Simulation summary

When magnesium at the [1-10] tilt Σ3 (111) symmetric coincidence-site-lattice grain boundary in BCC W (replacing the most tightly squeezed tungsten atom, one solute atom for every 0.70 nm²) is calculated with DFT-r2SCAN (remark: this method missed its lab check), the segregation energy relative to a substitutional site in bulk W (negative = favorable segregation) is 0.15 eV.